Calculations on an O atom (neighbours Zn at 1.95 Å (which has 5 O), In at 2.02 Å (5 O), In at 2.34 Å (6 O); 1.89 Å from the defect) at an O vacancy (charge +2; the missing O was bonded to 3 In and 1 Ga; nearest metals In at 2.1 Å, In at 2.5 Å, In at 2.5 Å, Ga at 2.8 Å and Ga at 3.7 Å) in In-Ga-Zn oxide (amorphous, 3:2:1 metal atomic ratio) with LAK ΔSCF on r2SCAN geometries (remark: not checked against measurements; a learned potential made the glass; without the cell's charged background, about 0.2 eV higher per unit of positive charge) yield an O 1s core-level shift (CLS) from the mean O binding energy in the pristine film of -0.65 eV.
With HSE06 on r2SCAN geometries, we obtain for a Zn atom (bonded to 4 O; 2.42 Å from the defect) (the lower in coupling of 2 such) at interstitial H (charge +1; as a hydroxyl; nearest metals In at 2.3 Å, Zn at 2.4 Å, Zn at 2.4 Å, Ga at 2.7 Å and In at 2.8 Å) in amorphous InGaZnO4 (cooled at 3 K/ps) (remark: such values missed their lab check; a learned potential made the glass; includes a lasting rearrangement of the glass; the sign means little, as η is near 1) a ⁶⁷Zn quadrupole coupling C_Q (eQV_zz/h) of -23.4 MHz.
Calculations on gaseous MoO2(OMe)2 (name: dimethoxodioxomolybdenum) with ωB97X-D3(BJ) yield a zero point energy (ZPE) of 2.472 eV.
Calculations on MoBr$_2$ adsorbed on the (110) facet of Mo$_5$Si$_3$ with Si as the terminating layer with RPBE//rev-vdW-DF2 (remark: the same calculation in rev-vdW-DF2 missed its lab check) yield a reaction energy of formation from solid molybdenum, gaseous HBr and gaseous H$_2$ of -2.04 eV.
With DFT-LDA, we obtain for wurtzite AlN with Mg on 8.33% of the cation sites and Hf on 8.33% of the cation sites ((0001) film at -3% biaxial strain, one quasi-random Al40Mg4Hf4N48 cell) (remark: not checked against measurements) a lattice constant a of 3.060 Å and a lattice parameter c of 5.076 Å.
Calculations on the gas-phase ligand exchange ZrF4 + AlH3 → ZrHF3 + AlH2F with collision-limit rate theory on ωB97M-V//ωB97X-D3(BJ) (remark: not checked against measurements; no saddle was found, and the real rate may be far lower; the pair may be trapped as a complex) yield an upper limit to log10 of the reaction efficiency k/k$_{coll}$ at 100 °C (high-pressure limit) of -3.0, an upper limit to log10 of the reaction efficiency k/k$_{coll}$ at 200 °C (high-pressure limit) of -2.1, an upper limit to log10 of the reaction efficiency k/k$_{coll}$ at 300 °C (high-pressure limit) of -1.6 and an upper limit to log10 of the reaction efficiency k/k$_{coll}$ at 400 °C (high-pressure limit) of -1.2.
Calculations on gaseous P(OEt)3 (name: triethoxyphosphine) with r2SCAN-D4//ωB97X-D3(BJ) (remark: not checked against measurements) yield an IP_vert of 8.52 eV and an IE_ad of 7.51 eV.
With ωB97X-D3(BJ), we obtain for gaseous Si(NH2)(OMe)3 (name: aminotrimethoxysilane) a Hirshfeld partial charge on silicon of 0.53 e, a Hirshfeld partial charge on the amido ligand of -0.08 e and a Hirshfeld charge per OMe ligand of -0.15 e.
With PBEsol on HSE06 geometries, we obtain for F on O's site next to interstitial H in Si2N2O (Cmc21) (charge -1, spin 1/2, about Cs symmetry, nucleus: Si with 1 O at 1.64 Å and 3 N at 1.72 to 1.73 Å, 3.07 Å from the atom with the most spin, mean of 2 alike) (remark: this charge is never the stable one) a net spin within the atom's Voronoi cell of 0.010 electrons.
Calculations on one He atom in amorphous Al2SiO5 with transition-state theory on PBE0-D3(BJ) on r2SCAN+rVV10 geometries (remark: not checked against measurements; a learned potential made the glass; uncertain by an order of magnitude or more; a real film may be far more permeable) yield a 5-cell median of log₁₀ permeability at 25 °C in the dilute limit, with permeability in mol·m/(m²·s·Pa) of -29.6, a 5-cell median of log₁₀ permeability at 200 °C in the dilute limit, with permeability in mol·m/(m²·s·Pa) of -23.6, a 5-cell median of log₁₀ permeability at 400 °C in the dilute limit, with permeability in mol·m/(m²·s·Pa) of -20.5 and a 5-cell median of log₁₀ permeability at 900 °C in the dilute limit, with permeability in mol·m/(m²·s·Pa) of -17.4.
With LAK on r2SCAN geometries, we obtain for an H atom (neighbours Ga at 1.65 Å (which has 3 O), Zn at 1.95 Å (3 O), Zn at 2.25 Å (3 O); nearest O at 2.75 and 2.83 Å) at an O vacancy holding one H (charge 0; as H on metal; the missing O was bonded to 1 Ga and 3 Zn; nearest metals Ga at 1.8 Å, Zn at 2.1 Å, Zn at 2.2 Å, Zn at 3.0 Å and Ga at 3.3 Å) in a-GaZnO (Ga:Zn = 1:2) (remark: not checked against measurements; a learned potential made the glass; this form is never the stable one in HSE06) a ¹H a$_{iso}$ of 15.7 MHz, a principal value of A(¹H) with the smallest magnitude of 12.6 MHz, a ¹H hyperfine coupling tensor principal component (intermediate in magnitude) of 12.8 MHz and a ¹H A-tensor principal value (largest by absolute value) of 21.8 MHz.
Calculations on the gas-phase electron-impact dissociative ionization e + TaCl$_3$Br$_2$ → TaCl$_3$Br⁺ + Br + 2e with r2SCAN-D4//ωB97X-D3(BJ) (remark: not checked against measurements) yield a thermochemical onset at 0 K of 10.04 eV.
Calculations on a gain peak (mostly the twist of NH2 bonded to two Si; the higher in wavenumber of 2 such) in the infrared difference spectrum (after less before, reacting groups only, field normal to the surface, 20 cm-1 line width) of the step N-H* + MoF6 → N-MoF5* + HF on NH$_2$/NH-terminated β-Si$_3$N$_4$(0001) (6.0 NH$_2$ nm⁻², 6.0 NH nm⁻²) (1.5 nm² per periodic cell) with r2SCAN+rVV10 (remark: not checked against measurements; the product may have lower forms) yield an IR band strength gained per cell, quoted for a single line with the same peak height of 54 km/mol.
With RPBE on rescaled rev-vdW-DF2 geometries, we obtain for an interstitial B atom beneath the Cu(111) surface (energetically most favourable site up to 2.15 Å into the slab, at 2.0 B atoms per square nanometre) (remark: the same calculation in rev-vdW-DF2 missed its lab check on pure metals) a ΔE$_{abs}$ for BH$_3$(g) → B(abs) + 3/2 H$_2$(g) (negative if exothermic) of 0.51 eV and an energy relative to adsorbed B of -0.71 eV.
With rev-vdW-DF2//r2SCAN+rVV10, we obtain for the reaction [C8H18O3P]* + Mo(CO)6 → [C8H18O3P]Mo(CO)5* + CO at a full inhibitor layer of octylphosphonic acid (bound by OctPO3H2 → PC8H18O3* + ½ H2; 5.4 per nm²), less one molecule per cell, on bare (110) face of tungsten (in-plane cell area 1.48 nm²) (remark: not checked against measurements; from a constrained structure, not a true saddle; the reference layer relaxed to a lower form) a TS energy relative to separated reactants of 4.94 eV and a barrier height measured from the adsorbed state of 5.36 eV.
Calculations on the aqueous reaction Si(NHSiH$_3$)(NH$_2$)$_2$-NHSiH$_3$ + F⁻ (Si–N cleavage, SiN_x cluster model) (3 extra explicit H2O, [etchant] = 1 M, associative pathway) with r2SCAN-D4/SMD//B3LYP-D4 (remark: this method missed its lab check; in ωB97M-V/SMD it lies below a neighboring minimum, so is no barrier from that side) yield a ΔG‡(TS2, H transfer) measured from the separated reactants at 25 °C of 54.1 kJ mol⁻¹.